At the r2SCAN level, an In atom (bonded to 6 O at 2.15 to 2.25 Å) in underdense amorphous InGaZnO₄ of density 5.53 g/cm³ (defect-free, melt-quenched sample 2) (remark: such values missed their lab check, which had only other elements; a learned potential made the glass; the sign means little, as η is near 1) shows a quadrupole coupling C_Q of ¹¹⁵In of -124 MHz and a field-gradient asymmetry η of 0.93.